Simulation summary

1. Pt2Ga3, (0001) film, about 10 Å thick, with In for the outermost Ga: GGA-PBEsol WF 3.76 eV
2. beta-Sn(110) surface (I4₁/amd, no. 141), 6.3 Å thick film: PET-MAD-S 1.6 (machine-learned potential) surface energy γ 0.57 J m⁻² [observed: Sn (I41/amd): mean surface energy 0.685 J/m² (solid-vapour, at the melting point)]
3. TaMoSe4 (P-6m2), As substituting for Se (next to 3 Mo), 1 in 16: r²SCAN density of states N(E) averaged over approximately EF ± 0.4 eV 0.436 states/eV per atom
4. Cd6SSe2Te3 (P3m1), neutral Se-on-Te antisite (site 3 of 3), 36-atom cell, from the pure elements: WC (remark: doubtful: it includes the strain energy of another functional's geometry) defect formation enthalpy ΔHf -0.42 eV
5. SnSb₂Te₄ (R-3m, no. 166), freestanding sheet, number of layers: 1: LAK calculated direct band gap 0.772 eV
6. Cu2O (Pn-3m), (111) surface, 4.9 Å film: r²SCAN calculated band gap 0.95 eV [observed: bulk Cu2O (Pn-3m): band gap 2.17 eV (0 K)]
7. TiN (P6₃/mmc, no. 194), V_N⁰, in the nitrogen-rich limit, using a cell of 48 atoms: LDA (remark: doubtful: it includes the strain energy of another functional's geometry) defect formation enthalpy ΔHf 3.30 eV
8. SnZnTe₂ (R3m, no. 160), freestanding sheet, 2-layer stack: LDA (remark: doubtful) IP 5.89 eV
9. ordered Si₀.₅Ge₀.₅(010) surface (Cm, no. 8), hydrogen-terminated film, 7.9 Å thick: GLLB-SC calculated band gap 1.81 eV [observed: Si0.5Ge0.5 (alloy, amorphous): optical gap 1.45 eV (film, hydrogenated a-Si,Ge:H, about 50 at.% Ge, glow discharge, Tauc plot)]
10. GaAlO₃(0001) surface (R-3, no. 148), 8.8 Å thick film: PET-OMat-S (machine-learned potential) surface energy γ 0.92 J m⁻²
11. δ′-NbN (P63/mmc), (10-10) surface, 10.3 Å film: LDA (remark: doubtful: it includes the strain energy of another functional's geometry) surface energy γ 2.79 J m⁻²
12. TiPtSi(110) surface (F-43m, no. 216), 6.3 Å thick film: GGA-PBE WF 4.15 eV
13. 4H-SiC (P63mc), Al substituting for Si (site 1 of 2), 1 in 16: PET-OMAD-S (machine-learned potential) ΔE_sub 1.52 eV
14. Hf₅Al₂C₃ (R-3m, no. 166), C_Al⁰, 30-atom cell, chemical potentials of the pure elements: GGA-PBE defect formation enthalpy ΔHf 2.97 eV
15. 3R-MoSe2 (R3m), sheet, 5 layers: PBE+D3(BJ) (remark: doubtful) IP 4.98 eV
16. ordered Sn₀.₂₅Si₀.₇₅ (Cmcm, no. 63): r²SCAN a-axis lattice constant 8.095 Å, b 11.47 Å, lattice parameter c 4.031 Å, mass per unit volume 3.600 g/cc, mean NN distance 2.402 Å, minimum pair distance r_min (H atoms omitted) 2.348 Å